Calculated properties

Ba2Nd2Cu2Ti2O11 (P4/mmm) by hybrid DFT (HSE06) (remark: 4f moments left out) -> largest absolute integrated magnetization in any Cu atomic sphere 0.68 μB
Na3Bi2NpS6 (C2/m) by DFT (r2SCAN) -> unsigned on-site spin magnetic moment (Np, w/ SOC) 3.50 μB
Ca2IrCu3Ge4 (P-4m2) by DFT (r2SCAN) -> real part of the dielectric function at 633 nm -10, dielectric loss factor ε″ at 633 nm wavelength 10
AuAl5S8 (F-43m) by DFT (r2SCAN) -> modulus of rigidity (G) 37.8 GPa, elastic modulus 100 GPa, Poisson's ratio σ 0.33, ρ 3.79 g/cc, bulk modulus −V(∂P/∂V) 96.4 GPa, A^U 1.1
Zr2Ag2GeSiAs2 (P-4m2) by DFT (r2SCAN) -> zirconium 4d density of states at the Fermi energy per eV per zirconium atom 0.34, silver 4d density of states at the Fermi energy per eV per silver atom 0.022, germanium 4s density of states at the Fermi energy per eV per germanium atom 0.027, germanium 4p density of states at the Fermi energy per eV per germanium atom 0.16, silicon 3p density of states at the Fermi energy per eV per silicon atom 0.18, arsenic 4s density of states at the Fermi energy per eV per arsenic atom 0.004
CrGeOS (R3m) by r2SCAN+rVV10 -> magnetic moment per atom 0.0 μ_B/atom
Pd3AuSn2 (P-3m1) by DFT (r2SCAN) -> avg. Bader vol. (Pd) 17.1 Å³, avg. Bader vol. (Au) 19.2 Å³, avg. Bader vol. (Sn) 16.7 Å³
Mg3NiSi3 (C2/m) by DFT (r2SCAN) -> nickel 3d density of states at the Fermi energy per eV per nickel atom 0.41, silicon 3p density of states at the Fermi energy per eV per silicon atom 0.37
La3Au2Sn4 (C2/m) by DFT (r2SCAN) -> real part of the dielectric function at 633 nm 3.9, dielectric loss factor ε″ at 633 nm wavelength 15
SrPtZnSi2 (I-4m2) by DFT (r2SCAN) -> resistivity × MFP, worst axis 15.9 ×10⁻¹⁶ Ω m²
Zn3Ni2Mn4O12 (C2/c) by r2SCAN+U -> average Bader charge of Zn 1.35 e, average Bader charge of Ni 1.32 e, average Bader charge of Mn 1.92 e, average Bader charge of O -1.20 e
Cs2CaCu2Cl6 (C2/m) by r2SCAN+rVV10 -> principal EFG component V_zz at the Cs site 1.69 ×10²¹ V/m², quadrupole asymmetry parameter for cesium 0.16, modulus of the cesium nuclear quadrupole coupling e²Qq/h 0.140 MHz, maximum cesium nuclear quadrupole resonance (NQR) frequency 0.030 MHz, principal EFG component V_zz at the Ca site 0.49 ×10²¹ V/m², quadrupole asymmetry parameter for calcium 0.73
Y3AlVS7 (P63) by r2SCAN shifted to the HSE06 gap -> long-wavelength refractive index 2.48, clamped-ion dielectric permittivity ε(∞) 6.16, refractive index n (λ = 589 nm) 2.62, long-wavelength birefringence 0.033, optical birefringence at 589 nm 0.056, energy at which direct absorption first reaches 1 per micrometre 2.85 eV
CaPt5Si3 (Cmcm) by DFT (r2SCAN) -> avg. Bader vol. (Ca) 14.5 Å³, avg. Bader vol. (Pt) 21.5 Å³, avg. Bader vol. (Si) 10.7 Å³
La6SbP2Te3 (C2/m) by r2SCAN+rVV10 -> lanthanum 5d density of states at the Fermi energy per eV per lanthanum atom 0.60, lanthanum 4f density of states at the Fermi energy per eV per lanthanum atom 0.081, antimony 5s density of states at the Fermi energy per eV per antimony atom 0.002, antimony 5p density of states at the Fermi energy per eV per antimony atom 0.083, phosphorus 3p density of states at the Fermi energy per eV per phosphorus atom 0.041, tellurium 5s density of states at the Fermi energy per eV per tellurium atom 0.002
TaNi3Se4 (P-43m) by DFT (r2SCAN) -> ε_2^inter(0.5 eV) 21, ε_2^inter(0.75 eV) 17, ε_2^inter(1 eV) 12, ε_2^inter(1.25 eV) 6.0, ε_2^inter(1.5 eV) 5.1, ε_2^inter(2 eV) 2.4
Rb2(N3)Br (P4/mbm) by r2SCAN+rVV10 -> computed bandgap energy 4.5 eV
CaMnF5 (C2/c) by hybrid DFT (HSE06) -> computed bandgap energy 3.9 eV
UOs3 (Pm-3m) by DFT (r2SCAN) -> density of states at the Fermi energy 0.68 per eV per atom
NiTeSe4 (C2/m) by DFT (r2SCAN) -> mean Ni spin magnetic moment including the spin polarization it induces 0.27 μB
PdInSn2 (P21/m) by DFT (r2SCAN) -> average volume per atom 23 Å3/atom
Na2Hg(CO3)2 (R-3) by r2SCAN shifted to the HSE06 gap -> energy at which direct absorption first reaches 1 per micrometre 4.17 eV, computed absorption onset energy minus bandgap 0.78 eV, energy at which direct absorption first reaches 10 per micrometre 4.77 eV, coefficient of direct absorption for 589 nm light 0.00 per μm, limiting efficiency of a 0.5-micrometre-thick solar cell based on the direct absorption spectrum 0.0 %
SrCa2YPt (P4/mmm) by DFT (r2SCAN) -> hyperbolic bandwidth 0.00 eV, interband ε_2 averaged over 800–2500 nm 29
Sr2Rh3CuAs4 (P-4m2) by DFT (r2SCAN) -> real part of the dielectric function at 633 nm -5.7, dielectric loss factor ε″ at 633 nm wavelength 8.5